Computed values

DFT (PBEsol) predicts that ordered Ba0.5Sr0.5Sb2O6 (space group P2/m) (under uniaxial strain of +0.75% in the [100] direction) has a maximum first-shell bond length around antimony of 2.025 Å and a ⟨ε⊥⟩ of -0.270 %.
r2SCAN+D3(BJ) predicts that antimonselite (antimony selenide) has a maximum first-shell bond length around antimony of 2.993 Å.
DFT (PBEsol) gives InGa6Sb7 (space group Imm2) (+1.5% uniaxial strain along [010]) a maximum first-shell bond length around antimony of 2.818 Å and a ⟨ε⊥⟩ of -0.370 %.
DFT (PBEsol) gives ordered GaAs0.8Sb0.2 (space group Cm) (under uniaxial strain of +3% in the [010] direction) a maximum first-shell bond length around antimony of 2.629 Å and a ⟨ε⊥⟩ of -0.736 %.
DFT (PBEsol) predicts that ordered Ga0.75Al0.25Sb (space group Pmm2) (under uniaxial strain of +0.75% in the [010] direction) has a maximum first-shell bond length around antimony of 2.674 Å and a ⟨ε⊥⟩ of -0.184 %.
DFT (PBEsol) predicts that Ga2InSb3 (space group Imm2) ((001)-plane biaxial strain: +1%) has a maximum first-shell bond length around antimony of 2.829 Å and a strain along the (001) plane normal of -1.034 %.
DFT (LDA) gives CoOsSb4 (space group P2/m) ((001)-plane biaxial strain: +2%) a maximum first-shell bond length around antimony of 2.938 Å and a strain along the (001) plane normal of -0.849 %.
PBE+D3(BJ) gives SbAsP2 (space group P1) a maximum first-shell bond length around antimony of 2.603 Å.
DFT (PBEsol) predicts that Sr4RhSbO8 (space group C2/m) (+2.25% uniaxial strain along [010]) has a maximum first-shell bond length around antimony of 2.046 Å and a ⟨ε⊥⟩ of -0.445 %.
DFT (PBEsol) gives Zn3PSb (space group Pmm2) ((001)-plane biaxial strain: +2.4%) a maximum first-shell bond length around antimony of 2.724 Å and a strain along the (001) plane normal of -2.410 %.
DFT (PBEsol) gives bismuth antimonide (BiSb) (space group P2/c) ((001)-plane biaxial strain: +1%) a maximum first-shell bond length around antimony of 3.501 Å and a strain along the (001) plane normal of -0.088 %.
DFT (LDA) predicts that Sb4S3Te3 (space group Immm) (at 4 GPa) has a maximum first-shell bond length around antimony of 3.138 Å and a (V − V0)/V0 of -6.231 %.
DFT (PBEsol) predicts that InGa2Al2Sb5 (space group Imm2) (+1% biaxial strain in the (100) plane) has a maximum first-shell bond length around antimony of 2.804 Å and a strain along the (100) plane normal of -0.604 %.
DFT (PBE) gives Bi3Sb (space group Cm) (under uniaxial strain of +2.25% in the [100] direction) a maximum first-shell bond length around antimony of 3.036 Å.
DFT (PBEsol) gives silver antimony sulfide (AgSbS2) (space group Pmmm) ((001)-plane biaxial strain: +0.8%) a maximum first-shell bond length around antimony of 2.692 Å and a strain along the (001) plane normal of -0.591 %.
DFT (PBEsol) predicts that In3GaAsSb3 (space group Pmm2) (-0.8% uniaxial strain along [010]) has a maximum first-shell bond length around antimony of 2.797 Å and a ⟨ε⊥⟩ of 0.234 %.
DFT (PBEsol) gives In7Au4Sb (space group Amm2) a maximum first-shell bond length around antimony of 2.852 Å.
DFT (PBE) gives ordered In0.5Al0.5P0.5Sb0.5 (space group Pmm2) ((001)-plane biaxial strain: +1%) a maximum first-shell bond length around antimony of 2.795 Å and a strain along the (001) plane normal of -1.033 %.
DFT (PBE) predicts that InPd2Sb (space group Pmma) ((010)-plane biaxial strain: -1%) has a maximum first-shell bond length around antimony of 2.784 Å and a strain along the (010) plane normal of 1.267 %.
DFT (PBEsol) gives Ge2Sb2Se2Te3 (space group Cm) ((001)-plane biaxial strain: +1.2%) a maximum first-shell bond length around antimony of 3.088 Å and a strain along the (001) plane normal of -0.590 %.
DFT (PBEsol) gives Sb2V2P3Cl3 (space group Pmm2) (P = 2 GPa) a maximum first-shell bond length around antimony of 2.684 Å and a (V − V0)/V0 of -4.731 %.